Computed values

1. MnO$_8$Sb$_2$Sn (Cmmm): HSE06 (remark: not the ground state) DOS within ~0.4 eV of E$_F$ 0.074 states/eV per atom, electron spin polarization in an energy window around E$_F$ 98.43 %, maximum atom-resolved spin moment 4.365 μ_B
2. FeLaSi$_2$ (Cmcm), As-for-Si substitution (As$_{Si}$) (5-fold site), site fraction 1/16: r2SCAN+SOC DOS within ~0.4 eV of E$_F$ 0.525 states/eV per atom
3. BiGaSr$_4$ (C2/c), In-for-Bi substitution (In$_{Bi}$), site fraction 1/4: r²SCAN DOS within ~0.4 eV of E$_F$ 0.671 states/eV per atom
4. NbW$_7$ (P4/mmm): PBEsol DOS within ~0.4 eV of E$_F$ 0.416 states/eV per atom
5. NbW2MoTe8 (P3m1): vdW-DF-cx DOS within ~0.4 eV of E$_F$ 0.307 states/eV per atom
6. Fe4PtNi (P2/m): mBEEF DOS within ~0.4 eV of E$_F$ 0.687 states/eV per atom, electron spin polarization in an energy window around E$_F$ -57.03 %, maximum atom-resolved spin moment 2.881 μ_B
7. Ag$_4$Au$_4$Sn (I4/mmm), neutral Ag vacancy (V$_{Ag}$), 27-atom supercell: HSE06 DOS within ~0.4 eV of E$_F$ 0.239 states/eV per atom
8. Heusler AlCo$_2$Ti, W-for-Al substitution (W$_{Al}$), site fraction 1/8: PBEsol DOS within ~0.4 eV of E$_F$ 0.671 states/eV per atom, electron spin polarization in an energy window around E$_F$ 33.07 %, net spin magnetic moment per cell 10.74 μ_B, maximum atom-resolved spin moment 0.789 μ_B
9. NbSi (P2$_1$3): optB88-vdW DOS within ~0.4 eV of E$_F$ 0.520 states/eV per atom
10. Ca2Mg3InZn8 (P-4m2): r²SCAN (remark: doubtful) DOS within ~0.4 eV of E$_F$ 0.272 states/eV per atom
11. Al5N4As (Cm), Sn substituting for Al (next to 4 N), 1 in 15: r2SCAN+SOC DOS within ~0.4 eV of E$_F$ 0.074 states/eV per atom
12. GeNb$_8$ (Fmmm), neutral Ge-on-Nb antisite defect (Ge$_{Nb}$) (next to 2 Ge and 12 Nb), 36-atom supercell: r2SCAN+SOC DOS within ~0.4 eV of E$_F$ 0.902 states/eV per atom